At the DFT (LDA) level, tetragonal Ga<sub>4</sub>PAs<sub>2</sub>Sb in I-4, tetragonal shows an electron effective mass of 0.04 electron masses.
At the DFT (LDA) level, RbAsTe2 in R3m shows an electron effective mass of 0.11 electron masses.
At the v2-sregTM level, Na2HgSnSSe3 in Cm, monoclinic shows an electron effective mass of 0.18 electron masses.
According to r²SCAN+D3(BJ), rhombohedral Ba<sub>3</sub>GeS<sub>4</sub>O in R3m, rhombohedral has an electron effective mass of 0.66 electron masses.
According to DFT-r2SCAN, SbInO3 in Pna21 has an electron effective mass of 1.34 electron masses.
According to DFT-PBEsol, rhombohedral ordered Sr<sub>0.5</sub>Ba<sub>0.5</sub>F<sub>2</sub> in R-3m, rhombohedral has an electron effective mass of 0.49 electron masses.
At the DFT-r2SCAN level, monoclinic CaLuLiS<sub>3</sub> in C2/m, monoclinic shows an electron effective mass of 0.40 electron masses.
According to DFT-PBEsol, orthorhombic Sc<sub>2</sub>GeO<sub>5</sub> in Cmc2<sub>1</sub>, orthorhombic has an electron effective mass of 0.65 electron masses.
According to DFT-r2SCAN, tetragonal ordered Cs<sub>0.8</sub>K<sub>0.2</sub>F in I4, tetragonal has an electron effective mass of 0.44 electron masses.
At the DFT-r2SCAN level, rhombohedral Cd<sub>2</sub>Sc<sub>2</sub>O<sub>5</sub> in R3m, rhombohedral shows an electron effective mass of 0.35 electron masses.
At the DFT-r2SCAN level, tetragonal AgHg<sub>2</sub>ScSe<sub>4</sub> in I-42m, tetragonal shows an electron effective mass of 0.21 electron masses.
According to DFT-r2SCAN, C6N6O3 in P63/m has an electron effective mass of 2.68 electron masses.
According to DFT-PBEsol, monoclinic NaPS<sub>2</sub> in Cc, monoclinic has an electron effective mass of 0.74 electron masses.
According to DFT-r2SCAN, BaHgF4 in P4/mmm has an electron effective mass of 0.54 electron masses.
At the HISS level, monoclinic Cu<sub>2</sub>ZrS<sub>3</sub> in C2/m, monoclinic shows an electron effective mass of 0.95 electron masses.
According to v2-sregTM, Ca4GeS5 in I4 (remark: doubtful) has an electron effective mass of 0.44 electron masses.